perovskite polymorph of SrTiO3, (111) film at -0.5% biaxial strain, space group P1
functional: DFT-PBEsol
remark: not checked against measurements; its symmetry isn't settled
strain energy relative to the stress-free cell: 2.4 meV per formula unit
mean in-plane stress (positive if tensile): -1.5 GPa

rutile TiO2 with 1 Zr for Ti in 8 formula units, (110) film clamped to the lattice of MoO2, space group Cm
functional: DFT (LDA)
remark: not checked against measurements; for one orientation of the dopants
strain energy relative to the stress-free cell: 217.6 meV per formula unit
mean in-plane stress (positive if tensile): -12.7 GPa
strain imposed on the film's plane through the basal lattice constant (positive if tensile): 4.90 %
strain imposed on the film's plane through lattice constant c (positive if tensile): -6.83 %

rutile TiO2 supercell (8 formula units) with 1 Hf substituting for Ti, (101) film clamped to the lattice of SnO2, space group P1
functional: DFT (LDA)
remark: not checked against measurements; for one orientation of the dopants
strain energy relative to the stress-free cell: 92.4 meV per formula unit
mean in-plane stress (positive if tensile): 10.6 GPa
strain imposed on the film's plane through the basal lattice constant (positive if tensile): 3.01 %
strain imposed on the film's plane through lattice constant c (positive if tensile): 8.00 %

perovskite polymorph of LaAlO3, (001) film at 0% biaxial strain, space group P-1
functional: DFT-PBEsol
remark: not checked against measurements; its symmetry isn't settled
strain energy relative to the stress-free cell: 0.4 meV per formula unit
mean in-plane stress (positive if tensile): 0.3 GPa

Ruddlesden-Popper Ca2HfO4, (001) film at 0% biaxial strain, space group Pbca
functional: DFT-PBEsol
remark: not checked against measurements
strain energy relative to the stress-free cell: 8.6 meV per formula unit
mean in-plane stress (positive if tensile): 0.0 GPa

rutile TiO2 with 1 Sn for Ti in 8 formula units, (101) film clamped to the lattice of RuO2, space group P-1
functional: r²SCAN+rVV10
remark: not checked against measurements; for one orientation of the dopants
strain energy relative to the stress-free cell: 29.3 meV per formula unit
mean in-plane stress (positive if tensile): -7.5 GPa
strain imposed on the film's plane through the basal lattice constant (positive if tensile): -3.12 %
strain imposed on the film's plane through lattice constant c (positive if tensile): 4.13 %

Ba-substituted perovskite SrTiO3 (3 Ba on Sr sites per 4 formula units), lowest arrangement found, (001) film clamped to the lattice of SrMoO3, space group Pm
functional: DFT (LDA)
remark: not checked against measurements; for one orientation of the dopants
strain energy relative to the stress-free cell: 0.0 meV per formula unit
mean in-plane stress (positive if tensile): -0.3 GPa
imposed biaxial strain (positive if tensile): -0.14 %

Ruddlesden-Popper phase Ba3Zr2O7, (001) film at +2% biaxial strain, space group Cmcm
functional: DFT (LDA)
remark: not checked against measurements; its symmetry isn't settled
strain energy relative to the stress-free cell: 127.8 meV per formula unit
mean in-plane stress (positive if tensile): 5.3 GPa

rutile TiO2 with 1 Sn for Ti in 8 formula units, (101) film clamped to the lattice of MoO2, space group P1
functional: r²SCAN+rVV10
remark: not checked against measurements; for one orientation of the dopants
strain energy relative to the stress-free cell: 74.8 meV per formula unit
mean in-plane stress (positive if tensile): 9.2 GPa
strain imposed on the film's plane through the basal lattice constant (positive if tensile): 5.17 %
strain imposed on the film's plane through lattice constant c (positive if tensile): -6.78 %

rutile TiO2 with 2 Ti replaced by Al and 1 oxygen vacancy in a supercell of 16 formula units, lowest arrangement found, (100) film at 0% biaxial strain, space group Fmm2
functional: r²SCAN+rVV10
remark: not checked against measurements; functionals give different space groups
strain energy relative to the stress-free cell: 0.0 meV per formula unit
mean in-plane stress (positive if tensile): 0.0 GPa

rutile polymorph of TiO2, (100) film strained 25% of the way to the lattice of RhO2, space group Pnnm
functional: r²SCAN+rVV10
remark: not checked against measurements
strain energy relative to the stress-free cell: 5.2 meV per formula unit
mean in-plane stress (positive if tensile): 2.0 GPa
strain imposed on the film's plane through the basal lattice constant (positive if tensile): -0.61 %
strain imposed on the film's plane through lattice constant c (positive if tensile): 1.14 %

rock-salt MgO with 1 Be for Mg in 16 formula units, (001) film at -2% biaxial strain, space group Cm
functional: r²SCAN+rVV10
remark: not checked against measurements
strain energy relative to the stress-free cell: 15.9 meV per formula unit
mean in-plane stress (positive if tensile): -7.3 GPa

perovskite polymorph of CaHfO3, (110) film at -2% biaxial strain, space group Pnma
functional: DFT (LDA)
remark: not checked against measurements
strain energy relative to the stress-free cell: 21.7 meV per formula unit
mean in-plane stress (positive if tensile): -4.0 GPa

anatase modification of TiO2, (112) film at +2% biaxial strain, space group C2/c
functional: DFT (LDA)
remark: not checked against measurements
strain energy relative to the stress-free cell: 19.1 meV per formula unit
mean in-plane stress (positive if tensile): 4.5 GPa

rutile TiO2 with 2 Ti replaced by Al and 1 oxygen vacancy in a supercell of 8 formula units, lowest arrangement found, (110) film strained 50% of the way to the lattice of MoO2, space group Cm
functional: DFT-PBEsol
remark: not checked against measurements
strain energy relative to the stress-free cell: 45.6 meV per formula unit
mean in-plane stress (positive if tensile): 0.3 GPa
strain imposed on the film's plane through the basal lattice constant (positive if tensile): 3.27 %
strain imposed on the film's plane through lattice constant c (positive if tensile): -2.96 %

perovskite SrTiO3 with 4 Ba for Sr in 8 formula units, one quasi-random cell, (001) film at +2% biaxial strain, space group Ama2
functional: r²SCAN+rVV10
remark: not checked against measurements; for one orientation of the dopants
strain energy relative to the stress-free cell: 26.4 meV per formula unit
mean in-plane stress (positive if tensile): 3.3 GPa

rutile polymorph of TiO2, (110) film strained 50% of the way to the lattice of RuO2, space group Cmm2
functional: r²SCAN+rVV10
remark: not checked against measurements
strain energy relative to the stress-free cell: 26.2 meV per formula unit
mean in-plane stress (positive if tensile): 3.2 GPa
strain imposed on the film's plane through the basal lattice constant (positive if tensile): -1.29 %
strain imposed on the film's plane through lattice constant c (positive if tensile): 2.63 %

Ruddlesden-Popper Sr4Ti3O10, (001) film at -2% biaxial strain, space group Cmce
functional: r²SCAN+rVV10
remark: not checked against measurements
strain energy relative to the stress-free cell: 173.7 meV per formula unit
mean in-plane stress (positive if tensile): -6.6 GPa

rutile TiO2 with 1 Ti replaced by Mg and 1 oxygen vacancy in a supercell of 8 formula units, lowest arrangement found, (110) film clamped to the lattice of IrO2, space group P1
functional: DFT (LDA)
remark: not checked against measurements; for one orientation of the dopants
strain energy relative to the stress-free cell: 102.4 meV per formula unit
mean in-plane stress (positive if tensile): 4.2 GPa
strain imposed on the film's plane through the basal lattice constant (positive if tensile): -2.74 %
strain imposed on the film's plane through lattice constant c (positive if tensile): 6.35 %

rutile polymorph of TiO2, (110) film strained 25% of the way to the lattice of MoO2, space group Imma
functional: r²SCAN+rVV10
remark: not checked against measurements
strain energy relative to the stress-free cell: 12.0 meV per formula unit
mean in-plane stress (positive if tensile): -0.9 GPa
strain imposed on the film's plane through the basal lattice constant (positive if tensile): 1.44 %
strain imposed on the film's plane through lattice constant c (positive if tensile): -1.44 %

Ruddlesden-Popper phase Ca3Ti2O7, (001) film at -2% biaxial strain, space group Cmc21
functional: DFT-PBEsol
remark: not checked against measurements
strain energy relative to the stress-free cell: 80.2 meV per formula unit
mean in-plane stress (positive if tensile): -4.3 GPa

perovskite SrTiO3 with 4 Ca for Sr in 8 formula units, one quasi-random cell, (001) film at -2% biaxial strain, space group P42mc
functional: DFT-PBEsol
remark: not checked against measurements; the perovskite cell's tilts and polarity may come from its cation order; for one orientation of the dopants
strain energy relative to the stress-free cell: 39.3 meV per formula unit

rutile TiO2 with 1 Ti replaced by Al and 1 by Ta in a supercell of 8 formula units, lowest arrangement found, (110) film clamped to the lattice of RuO2, space group Cm
functional: DFT-PBEsol
remark: not checked against measurements; for one orientation of the dopants
strain energy relative to the stress-free cell: 77.8 meV per formula unit
mean in-plane stress (positive if tensile): 4.8 GPa
strain imposed on the film's plane through the basal lattice constant (positive if tensile): -2.75 %
strain imposed on the film's plane through lattice constant c (positive if tensile): 4.90 %

Ruddlesden-Popper phase Sr5Ti4O13, (001) film at +3% biaxial strain, space group Cmc21
functional: r²SCAN+rVV10
remark: not checked against measurements
strain energy relative to the stress-free cell: 360.2 meV per formula unit
mean in-plane stress (positive if tensile): 5.9 GPa

perovskite polymorph of SrSnO3, (111) film at 0% biaxial strain, space group Pnma
functional: DFT-PBEsol
remark: not checked against measurements
strain energy relative to the stress-free cell: 0.0 meV per formula unit
mean in-plane stress (positive if tensile): 0.2 GPa

anatase (TiO2)_8 containing 1 substitutional Zr at Ti positions, (101) film at +2% biaxial strain, space group P1
functional: DFT (LDA)
remark: not checked against measurements
strain energy relative to the stress-free cell: 24.8 meV per formula unit
mean in-plane stress (positive if tensile): 5.6 GPa

aluminum-doped TiO2 anatase (2 Al in place of titanium and 1 vacant oxygen site in 8 formula units), lowest arrangement found, (001) film at +2% biaxial strain, space group P-1
functional: r²SCAN+rVV10
remark: not checked against measurements
strain energy relative to the stress-free cell: 12.9 meV per formula unit
mean in-plane stress (positive if tensile): 2.7 GPa

Ruddlesden-Popper phase Ba3Hf2O7, (001) film at +2% biaxial strain, space group Cmcm
functional: DFT-PBEsol
remark: not checked against measurements; functionals give different space groups
strain energy relative to the stress-free cell: 132.4 meV per formula unit
mean in-plane stress (positive if tensile): 5.4 GPa

rutile TiO2 with 2 Al for Ti and 1 O vacancy in 8 formula units, lowest arrangement found, (110) film strained 50% of the way to the lattice of SnO2, space group P1
functional: DFT-PBEsol
remark: not checked against measurements; its symmetry isn't settled
strain energy relative to the stress-free cell: 91.9 meV per formula unit
mean in-plane stress (positive if tensile): 11.8 GPa
strain imposed on the film's plane through the basal lattice constant (positive if tensile): 2.43 %
strain imposed on the film's plane through lattice constant c (positive if tensile): 4.48 %

rs-MgO (16-f.u. supercell, 4 Mg replaced with Be), one quasi-random cell, (001) film at +2% biaxial strain, space group P1
functional: DFT (LDA)
remark: not checked against measurements
strain energy relative to the stress-free cell: 11.0 meV per formula unit
mean in-plane stress (positive if tensile): 4.8 GPa

Hf-substituted perovskite SrTiO3 (1 Hf on Ti sites per 4 formula units), (111) film at -2% biaxial strain, space group P1
functional: DFT-PBEsol
remark: not checked against measurements; for one orientation of the dopants
strain energy relative to the stress-free cell: 48.0 meV per formula unit
mean in-plane stress (positive if tensile): -6.5 GPa

rutile polymorph of TiO2, (110) film strained 50% of the way to the lattice of IrO2, space group Cmm2
functional: DFT-PBEsol
remark: not checked against measurements
strain energy relative to the stress-free cell: 39.3 meV per formula unit
mean in-plane stress (positive if tensile): 4.0 GPa
strain imposed on the film's plane through the basal lattice constant (positive if tensile): -1.31 %
strain imposed on the film's plane through lattice constant c (positive if tensile): 3.66 %